Simulation summary

compound	symmetry	theory	electron effective mass [mₑ]
CdK2Br2F2	I4/mmm, No. 139	r²SCAN	0.47